DFT results

According to r²SCAN+rVV10, HgBr2 (Pa-3) has a net magnetic moment μ of 0.00 μB/atom.